First-principles data

monoclinic Co3Cu2 intermetallic (space group Cm), neutral nitrogen interstitial defect (N_i), 30-atom host supercell
functional: PBEsol
remark: doubtful
net spin moment of the cell: 25.32 μB

Mn2Co3PtNi2 (space group Cmmm)
functional: PBEsol
formation energy: 0.0 eV/atom

orthorhombic CoRu3Ni3 intermetallic (space group Imm2)
functional: HISS
net magnetic moment: 1.0 μB/atom

cubic TiVRuSn intermetallic (space group F-43m), (110) slab, film 4.4 angstroms in thickness
functional: HSE12s
density of states within about 0.2 eV of the Fermi level: 0.310 states/eV per atom
spin polarisation near the Fermi level: 25.60 %
largest spin moment on one atom: 2.612 μB

cubic NiCu3 intermetallic (space group Pm-3m)
functional: PET-OMat-S (machine-learned potential)
volume: 11 Å³/atom

monoclinic MnPt2Se6 (manganese platinum selenide) (space group C2/m), atomically thin sheet, 2 ML
functional: HSEsol
ionization energy: 5.6 eV

cubic NiSn2 intermetallic (space group Fm-3m)
functional: PBEsol
remark: doubtful: the k-mesh, or the interpolation on it, may be too coarse
bulk modulus: 94 GPa

Ca3YHf2As6 (space group C2/m), (010) surface, 17.8 Å film
functional: PBEsol
work function: 4.5 eV

orthorhombic HfWSi (hafnium tungsten silicide) (space group Pnma), germanium-on-silicon substitution (Ge_Si), sublattice concentration 1/8
functional: r2SCAN
lattice constant a: 6.909 Å
lattice constant b: 3.510 Å
lattice constant c: 8.171 Å
mean distance from the doped site to its 9 nearest neighbours: 2.706 Å
change in volume per atom: 0.475 %

monoclinic Bi2Se3O10 (space group C2/c), tellurium-on-bismuth substitution (Te_Bi), sublattice concentration 1/4
functional: LAK
calculated widest gap near the Fermi level: 1.651 eV
calculated gap between filled and empty levels: 1.651 eV

IrCo2Ni (space group P-6m2)
functional: PET-OMat-S (machine-learned potential)
lowest optical phonon at the zone centre (negative if imaginary): 100.6 cm⁻¹

rhombohedral Ta6NbCo6 intermetallic (space group R-3m), (10-11) slab, film 12.6 angstroms in thickness
functional: HSE06
calculated band gap: 0.0 eV

Pd2AuCu2 (space group C2/m), (001) surface, 4.3 Å film
functional: r2SCAN
work function: 4.6 eV

Mo2Ge3 (space group C2/m)
functional: HSE06
remark: doubtful: it includes the strain energy of another functional's geometry
formation energy: 0.1 eV/atom

Ti4InSiC2 (space group P-6m2), (11-20) surface, 4.6 Å film
functional: HSE06
work function: 3.6 eV

Rb2PtBr2I4 (space group I4/mmm), Se substituting for Br, 1 in 8
functional: HSE06
net spin moment of the cell: 1 μB
largest spin moment on one atom: 0.524 μB